{"formula": "aqueous [Ce(C3H6NO2)(H2O)6]²⁺", "case": "distorted dodecahedral, doublet, ligand bound by 2 carboxyl O; ligand, in any protonation state: β-alaninate", "xc": "ωB97M-V/SMD//B3LYP-D4 with no outer waters", "Wiberg bond order from Ce to the ligand's carboxyl O": 0.34, "lowest Wiberg bond order from Ce to water": 0.30, "highest Wiberg bond order from Ce to water": 0.36}
{"formula": "dication [Ce(C2H3O3)(H2O)7]²⁺ in water", "case": "dodecahedral, doublet, ligand bound by 1 carboxyl O, protonated at alcohol O; ligand, in any protonation state: glycolate", "xc": "ωB97M-V/SMD//B3LYP-D4 with no outer waters", "Wiberg bond order from Ce to the ligand's carboxyl O": 0.43, "lowest Wiberg bond order from Ce to water": 0.29, "highest Wiberg bond order from Ce to water": 0.32}